PBE gives cubic SrSnO₃ (Pm3̄m) (+2% uniaxial strain along [111], other dimensions held) (remark: doubtful) a directionally averaged hole effective mass (harmonic mean) of 1.045 m_0.